Relaxed structures from a DFT study of the recoil ejection of Cl from the surface of hydroxylated monoclinic HfO2(001), with 7.6 bridging OH per nm², then modified (added HCl: 5.7 per nm²)

They can include metastable forms, forms that only their symmetry keeps from distorting, and reference structures, such as a clean host or a free molecule. Many lattices were held, and may come from another functional. Learned potentials proposed many of the starting structures, and made any amorphous part.

A slab (6 Cl, 22 H, 32 Hf and 72 O atoms), relaxed in r2SCAN with the first 36 atoms held:
132
Lattice="10.179 0 0 0 10.3684 0 0 0 27.1" pbc="T T F"
H 3.292 1.962 2
H 8.381 1.962 2.001
H 3.289 7.146 2
H 8.379 7.145 2
O 3.831 1.323 2.473
O 8.92 1.323 2.473
O 3.829 6.508 2.472
O 8.919 6.507 2.472
H 0.565 0.193 2.641
H 5.654 0.192 2.641
H 0.564 5.377 2.64
H 5.653 5.374 2.643
O 4.339 3.886 2.775
O 9.429 3.885 2.775
O 4.34 9.069 2.774
O 9.429 9.069 2.774
O 1.188 0.791 3.1
O 6.277 0.791 3.099
O 1.187 5.975 3.099
O 6.276 5.973 3.1
Hf 2.993 4.966 3.691
Hf 8.083 4.966 3.691
Hf 2.994 10.15 3.691
Hf 8.083 10.15 3.691
Hf 5.069 2.405 3.925
Hf 10.159 2.406 3.924
Hf 5.069 7.59 3.924
Hf 10.158 7.59 3.924
O 1.733 3.438 4.218
O 6.823 3.437 4.218
O 1.733 8.621 4.218
O 6.823 8.621 4.218
O 3.591 1.225 5.029
O 8.681 1.225 5.029
O 3.591 6.409 5.028
O 8.681 6.409 5.028
O 4.028 3.886 5.305
O 9.117 3.886 5.32
O 4.028 9.07 5.305
O 9.117 9.07 5.32
O 0.824 1.631 5.809
O 5.904 1.65 5.823
O 0.824 6.815 5.809
O 5.904 6.834 5.823
Hf 2.455 2.775 6.185
Hf 7.544 2.777 6.194
Hf 2.455 7.959 6.185
Hf 7.544 7.961 6.193
Hf 4.715 0.21 6.639
Hf 9.794 0.225 6.646
Hf 4.715 5.394 6.639
Hf 9.794 5.41 6.646
O 1.284 4.246 6.947
O 6.405 4.274 6.923
O 1.284 9.43 6.947
O 6.405 9.459 6.923
O 3.135 1.329 7.6
O 8.224 1.337 7.599
O 3.135 6.513 7.599
O 8.224 6.521 7.599
O 3.609 3.844 7.85
O 8.703 3.86 7.911
O 3.609 9.028 7.85
O 8.703 9.044 7.911
O 5.461 0.888 8.49
O 0.398 0.957 8.467
O 0.398 6.141 8.467
O 5.461 6.072 8.49
Hf 2.066 4.964 8.8
Hf 7.151 4.957 8.828
Hf 2.066 10.148 8.8
Hf 7.151 10.141 8.828
Hf 4.265 2.371 9.229
Hf 4.265 7.555 9.229
Hf 9.361 2.372 9.258
Hf 9.361 7.556 9.258
O 5.978 3.456 9.53
O 5.978 8.64 9.53
O 0.819 3.568 9.622
O 0.819 8.752 9.622
O 2.681 1.274 10.202
O 7.809 1.268 10.18
O 2.681 6.458 10.202
O 7.809 6.452 10.18
O 3.2 3.955 10.398
O 3.2 9.14 10.398
O 8.258 9.117 10.55
O 8.258 3.933 10.55
O 10.136 1.612 11.106
O 4.992 1.679 11.092
O 10.136 6.796 11.106
O 4.992 6.863 11.092
Hf 6.686 2.729 11.397
Hf 1.671 2.799 11.399
Hf 6.686 7.913 11.397
Hf 1.671 7.984 11.399
Hf 3.766 0.217 11.876
Hf 8.969 0.207 11.885
Hf 3.766 5.401 11.876
Hf 8.969 5.391 11.885
O 5.502 4.252 12.079
O 5.502 9.436 12.079
O 0.311 4.08 12.288
O 0.311 9.265 12.288
O 7.304 1.149 12.601
O 7.304 6.334 12.601
O 2.161 1.248 12.708
O 2.161 6.432 12.708
O 2.865 3.765 12.831
O 2.865 8.949 12.831
H 5.787 4.507 12.979
H 5.788 9.692 12.979
H 0.472 3.959 13.282
H 0.472 9.143 13.281
H 7.1 1.152 13.55
H 7.099 6.336 13.549
Cl 7.836 3.679 13.6
Cl 7.836 8.863 13.6
H 2.27 1.44 13.655
H 2.27 6.624 13.655
H 2.576 3.766 13.767
H 2.576 8.95 13.767
O 9.621 0.871 13.941
O 9.621 6.056 13.941
Cl 4.627 0.865 14.18
Cl 4.627 6.049 14.181
H 9.927 1.755 14.27
H 9.927 6.939 14.27
H 9.996 0.188 14.543
H 9.996 5.372 14.543
Cl 0.834 3.432 15.082
Cl 0.834 8.616 15.082
